Calculations on a (10-10) slab of UPtSn intermetallic in P-62m, no. 189 (t_film = 19.0 Å) with PBEsol yield a net magnetic moment μ of 0.9 Bohr magnetons per atom.
Calculations on Sn on the As site in calcium ruthenium arsenide (CaRu₂As₂) in I4/mmm, no. 139 (substituted fraction x = 1/10) with mBEEF yield a near-Fermi-level density of states (DOS, window half-width ≈ 0.4 eV) of 0.348 states/eV per atom.
With rVV10, we obtain for a neutral vacant I site (site 2 of 2) in ThOI₂ in R3m, no. 160 (cell size N_atoms = 28) (remark: doubtful) a total spin magnetic moment of the cell of 0.249 μB and a largest on-site spin moment of 0.029 μB.
With HSE06, we obtain for a neutral Ba vacancy in Ba2ZrMoO6 in I4/mmm (30-atom cell) (remark: doubtful) a total spin magnetic moment of the cell of 0.000 μB and a largest on-site spin moment of 1.558 μB.
With r2SCAN, we obtain for Co₂Pt₂Cu₃ intermetallic in C2/m, no. 12 a closest atom–atom distance of 2.542 Å.
Calculations on I on the S site in Al₂Ag₂SSe₃ in C2, no. 5 (substituted fraction x = 1/4) with r2SCAN yield a length of lattice vector a of 12.46 Å, a unit-cell edge length b of 6.025 Å, a length of lattice vector c of 5.974 Å, an average of the 4 shortest interatomic distances from the doping site of 2.939 Å and a change in average atomic volume of 3.996 %.
With HSE03, we obtain for a neutral Nb interstitial in VNbMo2O10 in P4mm (28-atom cell) a total spin magnetic moment of the cell of 3 μB and a largest on-site spin moment of 1.423 μB.
Calculations on a neutral Au-on-Cu antisite defect (next to 1 Au and 11 Cu) in AuCu₄ intermetallic in Immm, no. 71 (cell size N_atoms = 35) with PBEsol yield a near-Fermi-level density of states (DOS, window half-width ≈ 0.4 eV) of 0.294 states/eV per atom.
With MS1, we obtain for Rh on the Al site (site 2 of 2) in D022 Al₃V (substituted fraction x = 1/27) (remark: doubtful: it includes the strain energy of another functional's geometry) a substitution energy E_sub of -0.5 eV.
Calculations on La₆RhCo intermetallic in R-3, no. 148 with HSE06 (remark: doubtful: it includes the strain energy of another functional's geometry) yield a ΔE_f of -0.2 eV/atom.
Calculations on lead titanium tin oxide (Pb₂TiSnO₆) in P4/mmm, no. 123 with PBEsol+U yield a cell volume per atom of 13 Å³ per atom.
Calculations on Zr₁₀Ti₂PdIn₃ intermetallic in P4mm, no. 99 (middle pair) with HSE06 (remark: doubtful: it includes the strain energy of another functional's geometry) yield a binding energy E_b of the defect pair (negative for attraction) of -0.242 eV.
With PET-OMat-S (machine-learned potential), we obtain for a (11-20) slab of yttrium nickel arsenide (Y₂NiAs₂) in P6₃/mmc, no. 194 (t_film = 6.1 Å) a surface energy of 1.3 J/m^2.
With r²SCAN+D3(BJ), we obtain for Hf on the Sn site in titanium tin selenide (TiSnSe₄) in P-1, no. 2 (substituted fraction x = 1/4) a substitution energy E_sub of -3.5 eV.
Calculations on Ge₂SbTe₄ in C2/m, no. 12 with PET-OMat-S (machine-learned potential) yield a lowest zone-center optical phonon frequency (negative if imaginary) of 32.19 cm⁻¹.
With r2SCAN, we obtain for CsK3Te2Cl8I4 in P-4m2 a ΔE_f of -1.3 eV/atom.
Calculations on a neutral vacant I site (site 1 of 2) in potassium sodium scandium iodide (KNa₂ScI₆) in R3, no. 146 (30-atom supercell, elemental reference states) with LDA (remark: doubtful: it includes the strain energy of another functional's geometry) yield an E_f of 3.3 eV.
Calculations on Ge substituting for Al (site 1 of 7) in GaAl7P7As in Cm (1 in 14) with HSE06 yield a substitution energy E_sub of 2.2 eV.
Calculations on ordered MgSe₀.₅Te₀.₅(11-20) surface in R-3m, no. 166 (t_film = 6.0 Å) with LDA yield a surface energy of 0.9 J/m^2.
With HSEsol, we obtain for a (010) slab of potassium ruthenium lead oxide (KRuPb₂O₆) in P2₁/c, no. 14 (t_film = 12.5 Å) a near-Fermi-level density of states (DOS, window half-width ≈ 0.2 eV) of 0.113 states/eV per atom, a spin polarization around the Fermi energy of -21.46 % and a largest on-site spin moment of 1.409 μB.
Calculations on Ga on the Ge site (4-fold site) in GeS in Amm2, no. 38 (substituted fraction x = 1/12) with LDA yield a near-Fermi-level density of states (DOS, window half-width ≈ 0.4 eV) of 0.181 states/eV per atom.
Calculations on a (100) slab of radium iodide (RaI₄) in P-1, no. 2 (t_film = 11.6 Å) with PBEsol yield an ionization potential (IP) of 5.8 eV.
Calculations on Sb on the Ge site (site 1 of 2) in Si₃CGe₂ in P3m1, no. 156 (substituted fraction x = 1/8) with LDA (remark: doubtful: it includes the strain energy of another functional's geometry) yield a substitution energy E_sub of 1.1 eV.
Calculations on MoCr intermetallic in Pm-3m, no. 221 with LDA (remark: doubtful: it includes the strain energy of another functional's geometry) yield a ΔE_f of 0.1 eV/atom.